Calculated properties

Within MACE-MPA-0 (machine-learned potential), Sr2PdCu (R3m) is found to have a volume of 33 Å³/atom.

Ga2Al5As2Sb5 (R3m, rhombohedral) was studied in GGA-PBEsol, where its volume equals 27 Å³/atom.

W3TaSi8 (P4/mmm, tetragonal) was studied in PET-OMAD-S (machine-learned potential), where its volume equals 14 Å³/atom.

Sc2AlN3 (Immm) was studied in SevenNet-l3i5 (machine-learned potential), where its volume equals 11 Å³/atom.